DFT results

Compound & Case & Theory & Remark & Ionization potential [eV] \\
\hline
InGaSSe & sheet & rSCAN & - & 6.24 \\
WSSe & two-dimensional (2D) nanosheet & HSE06@PBE & doubtful & 5.24 \\
InTe & two-dimensional (2D) nanosheet & DFT-PBEsol & - & 5.49 \\
Bi2Te3 & two-dimensional (2D) nanosheet & HSE06@PBE & - & 5.69 \\
Sc2SeTe2 & two-dimensional (2D) nanosheet, uniaxially strained in-plane by -1.2%, normal to a shortest lattice vector & DFT-PBE & doubtful & 5.33 \\
SnSc2Te4 & two-dimensional (2D) nanosheet & DFT-PBE & - & 5.15 \\
ordered Sn0.5Ge0.5SSe & two-dimensional (2D) nanosheet, uniaxially strained by +2% along a shortest lattice vector, transverse dimensions unchanged & MS2 & - & 6.26 \\
CrOBr & two-dimensional (2D) nanosheet & DFT-PBEsol & - & 5.13 \\
BiScSeTe2 & two-dimensional (2D) nanosheet, uniaxial strain of +4.8% parallel to the shortest primitive vector & AM05 & - & 5.54 \\
GaSe & two-dimensional (2D) nanosheet, biaxial strain ε_∥ = +2% & DFT-r2SCAN & - & 5.96 \\
ordered Hf0.75Ti0.25S2 & two-dimensional (2D) nanosheet, biaxial strain ε_∥ = -1% & DFT-PBE & - & 6.05 \\
BiAsSeTe2 & two-dimensional (2D) nanosheet, in the unit cell of BiSbSeTe2 & DFT-PBEsol & - & 5.21 \\